Calculated properties

Compound & Space group & System & Theory & Result \\
\hline
ZrAuGa & P63/mmc & - & r2SCAN & density 10.91 g/cm^3; mean NN distance 2.725 Å; lattice parameter along the a axis 4.462 Å; lattice constant c 6.321 Å; average distance between Au and its 11 nearest neighbours 2.926 Å \\
Nb2PB & P63/mmc & - & PBEsol & density 6.838 g/cm^3; mean NN distance 2.341 Å; lattice parameter along the a axis 3.310 Å; lattice constant c 11.65 Å; average distance between B and its 6 nearest neighbours 2.273 Å \\
MnCo3Al2Ga2 & P4mm & 2 + 2 superlattice & PBEsol & density 7.557 g/cm^3; mean NN distance 2.461 Å; lattice parameter along the a axis 2.805 Å; lattice constant c 11.88 Å; average distance between Ga and its 8 nearest neighbours 2.479 Å; average distance between Al and its 8 nearest neighbours 2.477 Å \\
Pb2Hg2S3Se & R3m & - & HSE06 & density 8.064 g/cm^3; mean NN distance 2.720 Å; lattice parameter along the a axis 4.159 Å; lattice constant c 40.86 Å; average distance between Hg and its 6 nearest neighbours 2.885 Å \\
Zr2Ir3Ni3 & Pmmm & - & r2SCAN & density 13.54 g/cm^3; mean NN distance 2.706 Å; lattice parameter along the a axis 3.866 Å; b lattice parameter 3.888 Å; lattice constant c 7.628 Å; average distance between Zr and its 12 nearest neighbours 2.727 Å \\
ordered IrSn0.5Ge0.5 & Pbcm & superlattice period 2 + 2 & r2SCAN & density 13.58 g/cm^3; mean NN distance 2.554 Å; lattice parameter along the a axis 7.448 Å; b lattice parameter 6.733 Å; lattice constant c 5.615 Å; average distance between Sn and its 6 nearest neighbours 2.737 Å \\
Pd5Pt5Ru2 & Pmmm & superlattice period 1 + 1 & r2SCAN & density 15.93 g/cm^3; mean NN distance 2.730 Å; lattice parameter along the a axis 3.881 Å; b lattice parameter 3.905 Å; lattice constant c 11.76 Å; average distance between Pt and its 12 nearest neighbours 2.763 Å \\
Sr2Pt4SnGeSi2 & P-4m2 & superlattice period 1 + 1 & r2SCAN & density 10.11 g/cm^3; mean NN distance 2.652 Å; lattice parameter along the a axis 4.387 Å; lattice constant c 10.27 Å; average distance between Ge and its 4 nearest neighbours 2.687 Å; average distance between Sn and its 4 nearest neighbours 2.687 Å \\
FePd2Ag & P4/mmm & - & PBEsol & density 10.88 g/cm^3; mean NN distance 2.638 Å; lattice parameter along the a axis 2.764 Å; lattice constant c 7.525 Å; average distance between Ag and its 12 nearest neighbours 2.812 Å \\
Ga2Se2S & I41md & - & r2SCAN & density 3.964 g/cm^3; mean NN distance 2.306 Å; lattice parameter along the a axis 7.004 Å; lattice constant c 11.26 Å; average distance between S and its 2 nearest neighbours 2.231 Å \\
LaYIr2As2 & Imm2 & 1 + 1 superlattice & r2SCAN & density 9.963 g/cm^3; mean NN distance 2.660 Å; lattice parameter along the a axis 4.093 Å; b lattice parameter 4.131 Å; lattice constant c 15.02 Å; average distance between La and its 12 nearest neighbours 3.204 Å \\
In2Al2PNSb2 & P-4m2 & 2 + 2 superlattice & r2SCAN & density 4.971 g/cm^3; mean NN distance 2.414 Å; lattice parameter along the a axis 4.071 Å; lattice constant c 23.07 Å; average distance between P and its 4 nearest neighbours 2.479 Å; average distance between N and its 4 nearest neighbours 2.220 Å \\
K2ZnCdF6 & P4/mmm & superlattice period 2 + 2 & PBEsol & density 4.038 g/cm^3; mean NN distance 2.244 Å; lattice parameter along the a axis 4.258 Å; lattice constant c 16.79 Å; average distance between Zn and its 6 nearest neighbours 2.069 Å; average distance between Cd and its 6 nearest neighbours 2.168 Å \\
Pb2Mg2Sn2Te3Se3 & Pc & 2 + 2 superlattice & PBEsol & density 6.548 g/cm^3; mean NN distance 2.882 Å; lattice parameter along the a axis 10.53 Å; b lattice parameter 8.496 Å; lattice constant c 7.486 Å; β (conventional cell) 90.92 deg \\
Ru2BC & P-6m2 & superlattice period 4 + 4 & r2SCAN & density 9.383 g/cm^3; mean NN distance 2.143 Å; lattice parameter along the a axis 2.891 Å; lattice constant c 22.00 Å; average distance between B and its 6 nearest neighbours 2.185 Å; average distance between C and its 6 nearest neighbours 2.141 Å \\
FeRuNi2Au4 & P4mm & superlattice period 1 + 1 & PBEsol & density 15.49 g/cm^3; mean NN distance 2.580 Å; lattice parameter along the a axis 2.741 Å; lattice constant c 15.16 Å; average distance between Fe and its 12 nearest neighbours 2.626 Å; average distance between Ru and its 12 nearest neighbours 2.685 Å \\
FeCoPt2Ni2 & P-6m2 & 1 + 1 superlattice & PBEsol & density 13.96 g/cm^3; mean NN distance 2.423 Å; lattice parameter along the a axis 4.057 Å; lattice constant c 5.192 Å; average distance between Co and its 11 nearest neighbours 2.570 Å; average distance between Fe and its 11 nearest neighbours 2.573 Å \\
Cu6InSn & P4/mmm & superlattice period 1 + 1 & r2SCAN & density 9.182 g/cm^3; mean NN distance 2.683 Å; lattice parameter along the a axis 3.860 Å; lattice constant c 7.463 Å; average distance between Sn and its 12 nearest neighbours 2.697 Å; average distance between In and its 12 nearest neighbours 2.701 Å \\
CsRbKCu3AsP & R3m & 1 + 1 superlattice & HSE06 & density 4.082 g/cm^3; mean NN distance 2.760 Å; lattice parameter along the a axis 6.188 Å; lattice constant c 20.39 Å; average distance between Rb and its 14 nearest neighbours 3.658 Å; average distance between Cs and its 14 nearest neighbours 3.679 Å \\
Rb2CuAuC4 & P4/mmm & superlattice period 3 + 3 & r2SCAN & density 3.894 g/cm^3; mean NN distance 1.906 Å; lattice parameter along the a axis 4.498 Å; lattice constant c 30.32 Å; average distance between Au and its 2 nearest neighbours 1.977 Å; average distance between Cu and its 2 nearest neighbours 1.833 Å \\
ZrScCu2Si2 & P21/m & superlattice period 1 + 1 & r2SCAN & density 5.702 g/cm^3; mean NN distance 2.508 Å; lattice parameter along the a axis 6.521 Å; b lattice parameter 3.959 Å; lattice constant c 7.206 Å; β (conventional cell) 90.19 deg \\
ordered ZnSe0.5S0.5 & P-4m2 & superlattice period 4 + 4 & HSE06 & density 4.665 g/cm^3; mean NN distance 2.404 Å; lattice parameter along the a axis 3.937 Å; lattice constant c 22.21 Å; average distance between S and its 4 nearest neighbours 2.367 Å; average distance between Se and its 4 nearest neighbours 2.452 Å \\
Nb2Pd3Pt3 & Pmmm & superlattice period 1 + 1 & r2SCAN & density 14.65 g/cm^3; mean NN distance 2.774 Å; lattice parameter along the a axis 3.920 Å; b lattice parameter 3.926 Å; lattice constant c 8.030 Å; average distance between Pd and its 12 nearest neighbours 2.793 Å \\
Sc4Ag2MgCu & C2/m & superlattice period 2 + 2 & r2SCAN & density 5.042 g/cm^3; mean NN distance 2.847 Å; lattice parameter along the a axis 9.745 Å; b lattice parameter 6.777 Å; lattice constant c 9.646 Å; β (conventional cell) 91.38 deg \\
ZrSnSi2O8 & P2/c & superlattice period 2 + 2 & r2SCAN & density 5.559 g/cm^3; mean NN distance 1.730 Å; lattice parameter along the a axis 4.707 Å; b lattice parameter 10.63 Å; lattice constant c 4.706 Å; β (conventional cell) 90.03 deg \\
Hf2ZnN & R-3m & - & r2SCAN & density 11.85 g/cm^3; mean NN distance 2.391 Å; lattice parameter along the a axis 3.206 Å; lattice constant c 20.62 Å; average distance between Hf and its 3 nearest neighbours 2.233 Å \\
ScSbIn2O6 & R3 & 2 + 2 superlattice & r2SCAN & density 6.239 g/cm^3; mean NN distance 2.135 Å; lattice parameter along the a axis 5.625 Å; lattice constant c 28.70 Å; average distance between Sb and its 3 nearest neighbours 2.185 Å; average distance between Sc and its 3 nearest neighbours 2.152 Å \\
InBi & P2/m & 3 + 3 superlattice & PBEsol & density 9.232 g/cm^3; mean NN distance 3.076 Å; lattice parameter along the a axis 7.104 Å; b lattice parameter 5.499 Å; lattice constant c 9.190 Å; β (conventional cell) 103.3 deg \\
AgPtB & P-3m1 & 4 + 4 superlattice & r2SCAN & density 12.96 g/cm^3; mean NN distance 2.239 Å; lattice parameter along the a axis 2.972 Å; lattice constant c 21.02 Å; average distance between Pt and its 3 nearest neighbours 2.191 Å; average distance between Ag and its 3 nearest neighbours 2.291 Å \\
Ta6AgAu & P4/mmm & superlattice period 2 + 2 & r2SCAN & density 16.19 g/cm^3; mean NN distance 2.837 Å; lattice parameter along the a axis 3.366 Å; lattice constant c 25.18 Å; average distance between Au and its 14 nearest neighbours 3.053 Å; average distance between Ag and its 14 nearest neighbours 3.067 Å \\
La2Ni2Sn2SiGe & Amm2 & superlattice period 1 + 1 & r2SCAN & density 7.191 g/cm^3; mean NN distance 2.627 Å; lattice parameter along the a axis 4.390 Å; b lattice parameter 4.357 Å; lattice constant c 17.71 Å; average distance between Si and its 4 nearest neighbours 2.406 Å \\
IrTeF & P3m1 & - & HSE06+D3 & density 9.924 g/cm^3; mean NN distance 2.424 Å; lattice parameter along the a axis 3.638 Å; lattice constant c 4.946 Å; average distance between Te and its 3 nearest neighbours 2.510 Å \\